formula  symmetry  case  functional  WF [eV]
CuNb$_2$Ti(110) slab  P4mm  slab thickness = 4.6 Å  HSE06  4.28
CoMoNi(11-20) slab  P3m1  slab thickness = 6.5 Å  PBEsol  4.31